formula & space group & system & functional & remark & energy relative to the I4/mcm structure [meV/atom] \\
\hline
perovskite LaScO$_3$ & - & - & PW91 & - & -46.73 \\
B2 InTe & - & - & DFT-PBE & doubtful: it includes the strain energy of another functional's geometry & 199.7 \\
SrTaNO$_2$ & Pmm2, No. 25 & - & MACE-MPA-0 (machine-learned potential) & doubtful & 16.57 \\
LaAlO$_3$ & Imma, No. 74 & - & DFT (LDA) & doubtful: it includes the strain energy of another functional's geometry & 0.15 \\
TlAlH$_4$ & C2/c, No. 15 & - & PW91 & doubtful: it includes the strain energy of another functional's geometry & -16.10 \\
TlSe & P63/mmc & started as wurtzite & PET-OMAD-S (machine-learned potential) & - & 64.22 \\
Al$_2$Cu & P4/mmm, No. 123 & - & LDA (VWN) & doubtful: it includes the strain energy of another functional's geometry & 138.5 \\
InS & P63mc & - & revPBE & doubtful: it includes the strain energy of another functional's geometry & 141.9 \\
InSe & P6$_3$/mmc, No. 194 & - & PET-MAD-S 1.6 (machine-learned potential) & - & 77.82 \\
cubic perovskite SrHfO$_3$ & - & - & SevenNet-0 (machine-learned potential) & - & 26.10 \\
hexagonal YAlO3 & P63/mmc & - & TPSS & - & 82.58 \\
ScAlO3 & Pm-3m & - & DFT (LDA) & doubtful: it includes the strain energy of another functional's geometry & 236.4 \\
cubic SrSnO$_3$ & - & - & DFT-PBE & - & 41.30 \\
cubic CsPbBr$_3$ & Pm-3m, No. 221 & - & DFT (LDA) & doubtful & 34.07 \\